Simulation summary

We ran r2SCAN on the (110) surface of ZrTaC (space group C2/m) (6.1 Å film) and found that its specific surface energy is 2.87 J/m².
We ran r2SCAN on W substituting for Ga in zinc-blende GaP (space group F-43m) (1 in 16) and found that its unit-cell parameter a is 5.458 Å, its average nearest-neighbor distance at the 4-coordinate dopant site is 2.343 Å and its ΔV/V (per-atom volumes) is 0.383 %.
We ran rev-vdW-DF2 on the RuCr4(100) surface (space group No. 87) (12.8 Å thick) (remark: doubtful: it includes the strain energy of another functional's geometry) and found that its specific surface energy is 3.26 J/m².
When ordered HfTe0.25Se0.75 (space group No. 5) is calculated with LDA (remark: doubtful: it includes the strain energy of another functional's geometry), the formation energy is -1.12 eV atom⁻¹.
When ordered Mo0.5W0.5Se3 (space group No. 38) is calculated with HSE06, the density of electronic states g(E) within roughly 0.4 eV on either side of the Fermi level is 0.335 states/eV per atom.
When Al3CuPd2La3 (space group No. 189) is calculated with PBEsol, the min. optical phonon freq. at Γ (imag. as negative) is 76.96 cm^-1.
When substitutional P on the As site (next to 6 Fe and 3 Mn) in FeMnAs (space group No. 189) (1-in-9 replacement) is calculated with r2SCAN, the density of electronic states g(E) within roughly 0.4 eV on either side of the Fermi level is 0.390 states/eV per atom, the electron spin polarization in an energy window around E_F is 17.10 %, the net spin magnetization integrated over the cell is 42.79 μB and the largest on-site spin moment is 3.496 μB.
We ran HSE06 on Ge2Sb4SeTe7 (space group No. 6) and found that its theoretical largest eigenvalue gap in the neighborhood of the Fermi level is 0.237 eV and its theoretical energy separation between the highest filled and lowest empty states is 0.237 eV.
We ran SOGGA on the Zn5NiSc6(010) surface (space group No. 65) (20.8 Å thick) (remark: doubtful: it includes the strain energy of another functional's geometry) and found that its specific surface energy is 1.55 J/m².
When Ga2ZnO4 (space group No. 74) is calculated with r2SCAN-L, the theoretical largest eigenvalue gap in the neighborhood of the Fermi level is 1.662 eV and the theoretical energy separation between the highest filled and lowest empty states is 1.662 eV.
When the Al2ScSi(100) surface (space group No. 119) (9.7 Å thick) is calculated with optB88-vdW, the density of electronic states g(E) within roughly 0.2 eV on either side of the Fermi level is 0.484 states/eV per atom.
We ran MS0 on the (11-20) surface of PtNi2Si3 (space group R3m) (7.4 Å film) and found that its density of electronic states g(E) within roughly 0.2 eV on either side of the Fermi level is 0.371 states/eV per atom.
We ran MACE-MPA-0 (machine-learned potential) on a neutral Ga vacancy in MgPd4Zn2Ga (space group P4/mmm) (32-atom cell, from the pure elements) and found that its E_form is 1.63 eV.
When the MoTaSi(010) surface (space group No. 46) (12.0 Å thick) is calculated with vdW-DF-cx, the density of electronic states g(E) within roughly 0.2 eV on either side of the Fermi level is 0.819 states/eV per atom.
When Zr4NbZn5 (space group P4/mmm) is calculated with r2SCAN, the density of electronic states g(E) within roughly 0.2 eV on either side of the Fermi level is 0.470 states/eV per atom.
When GaCoRhMn (space group No. 216) is calculated with r2SCAN, the formation energy is -0.45 eV atom⁻¹.